With vdW-DF2, we obtain for hexagonal WCu3 (P6_3/mmc) an average DOS within approximately ±0.2 eV of the Fermi level of 0.659 states/eV per atom. With rVV10, we obtain for damiaoite (PtIn2) (uniaxial strain ε = +2.25% along [110]) an average DOS within approximately ±0.2 eV of the Fermi level of 0.424 states/eV per atom, a ⟨vF⟩ of 10.21 10⁵ m/s, a strain-induced change in total energy of 2.552 meV per atom and a stress along the uniaxial loading direction (positive for tension) of 1.655 GPa. With r2SCAN meta-GGA, we obtain for TaPd2 (Immm) (+3.6% biaxial strain in the (001) plane, other dimensions held) (remark: doubtful: the average over energy may be far from the value at the Fermi level itself, and can even change the other way) an average DOS within approximately ±0.2 eV of the Fermi level of 0.608 states/eV per atom. Calculations on monoclinic Ti2TaW5 (C2/m) (+1.5% (001) biaxial strain) with DFT (PBEsol) yield an average DOS within approximately ±0.2 eV of the Fermi level of 0.899 states/eV per atom, a strain-induced change in total energy of 5.992 meV per atom and an average of the two in-plane principal stresses (tension taken as positive) of 4.306 GPa. With DFT-LDA, we obtain for tetragonal Ta3V2 (I4/mmm) an average DOS within approximately ±0.2 eV of the Fermi level of 1.541 states/eV per atom. With HSE06+D3(BJ), we obtain for monoclinic HfZrSe2Te2 (C2/m) (-1.6% (100) biaxial strain) an average DOS within approximately ±0.2 eV of the Fermi level of 0.115 states/eV per atom, a strain-induced change in total energy of 5.069 meV per atom and an average of the two in-plane principal stresses (tension taken as positive) of -1.843 GPa. With r2SCAN meta-GGA, we obtain for CoCuAl2 (Fm-3m) an average DOS within approximately ±0.2 eV of the Fermi level of 0.519 states/eV per atom, a ⟨vF⟩ of 5.477 10⁵ m/s, a direction-averaged Drude plasma frequency of 6.289 eV and an orientation-averaged ρλ product of 7.894 10⁻¹⁶ Ω m². Calculations on tetragonal LaRh2AsP (I4mm) with r2SCAN meta-GGA yield an average DOS within approximately ±0.2 eV of the Fermi level of 0.748 states/eV per atom, a direction-averaged Drude plasma frequency of 3.948 eV, an in-plane Drude plasma frequency of 3.649 eV, a c-axis Drude plasma frequency of 4.485 eV, an orientation-averaged ρλ product of 13.13 10⁻¹⁶ Ω m² and a (ρλ)_ab of 13.77 10⁻¹⁶ Ω m². With LAK, we obtain for tetragonal CuAl2Se4 (P-42m) an average DOS within approximately ±0.2 eV of the Fermi level of 0.597 states/eV per atom. Calculations on tetragonal Mg2Sc2Zr (I4/mmm) with HSE06 hybrid DFT yield an average DOS within approximately ±0.2 eV of the Fermi level of 0.627 states/eV per atom. With r2SCAN+rVV10, we obtain for V2Ni (Fmmm) an average DOS within approximately ±0.2 eV of the Fermi level of 0.959 states/eV per atom and a ⟨vF⟩ of 3.451 10⁵ m/s. Calculations on tetragonal Mg6LaZr (P4/mmm) with DFT (PBEsol) yield an average DOS within approximately ±0.2 eV of the Fermi level of 0.594 states/eV per atom, a Hill shear modulus of 30.14 GPa, an isotropic Young's modulus in the Voigt–Reuss–Hill (VRH) scheme of 73.87 GPa, an elastic stiffness coefficient c11 of 99.25 GPa, an elastic stiffness coefficient c12 of 5.17 GPa and an elastic stiffness coefficient c13 of 32.02 GPa. Calculations on hexagonal Pd3Ni3Ge2Si (P-62m) with r2SCAN meta-GGA yield an average DOS within approximately ±0.2 eV of the Fermi level of 0.268 states/eV per atom. With DFT (PBEsol), we obtain for orthorhombic RuTiCN (Amm2) an average DOS within approximately ±0.2 eV of the Fermi level of 0.636 states/eV per atom. Calculations on Ti2CSi (Pmn21) (on the lattice of Zr2CSi) with rev-vdW-DF2 yield an average DOS within approximately ±0.2 eV of the Fermi level of 0.632 states/eV per atom. With PBEsol+SOC, we obtain for tetragonal NbSiAs (P4/nmm) an average DOS within approximately ±0.2 eV of the Fermi level of 0.203 states/eV per atom. Calculations on hexagonal CaAuAs (P-6m2) (uniaxial strain ε = +3% along [1-100]) with DFT (PBEsol) yield an average DOS within approximately ±0.2 eV of the Fermi level of 0.291 states/eV per atom, a ⟨vF⟩ of 4.543 10⁵ m/s, a strain-induced change in total energy of 5.430 meV per atom and a stress along the uniaxial loading direction (positive for tension) of 2.609 GPa. Calculations on orthorhombic Ti5Sn (Cmmm) with r2SCAN+SOC yield an average DOS within approximately ±0.2 eV of the Fermi level of 1.073 states/eV per atom. With r2SCAN-L, we obtain for CaAu (Cmcm) an average DOS within approximately ±0.2 eV of the Fermi level of 0.599 states/eV per atom and a ⟨vF⟩ of 5.201 10⁵ m/s. Calculations on trigonal Ga2Al2N3As (P3m1) (under 5 GPa) with HSE06 hybrid DFT yield an average DOS within approximately ±0.2 eV of the Fermi level of 0.071 states/eV per atom. Calculations on tetragonal NiMgGe (P4/nmm) (in the unit cell of NiAlGe) with DFT-LDA yield an average DOS within approximately ±0.2 eV of the Fermi level of 0.490 states/eV per atom. With DFT (PBEsol), we obtain for La2InGa (Fm-3m) an average DOS within approximately ±0.2 eV of the Fermi level of 0.638 states/eV per atom, a ⟨vF⟩ of 3.488 10⁵ m/s, a direction-averaged Drude plasma frequency of 3.340 eV and an orientation-averaged ρλ product of 27.07 10⁻¹⁶ Ω m². Calculations on tetragonal TiCo2Al2 (I4/mmm) (under 2 GPa) with HSE06 hybrid DFT (remark: doubtful: it relaxed to a cell whose proportions differ from the given one's by over 8%) yield an average DOS within approximately ±0.2 eV of the Fermi level of 0.434 states/eV per atom, a spin polarisation in the vicinity of the Fermi level of -17.56 % and a maximum spin magnetic moment on a single atom of 1.844 μ_B. Calculations on cubic AuNi7 (Fm-3m) with PBEsol+SOC yield an average DOS within approximately ±0.2 eV of the Fermi level of 1.713 states/eV per atom, a maximum spin magnetic moment on a single atom of 0.673 μ_B and a largest magnitude of the atomic orbital moment μL of 0.061 μ_B.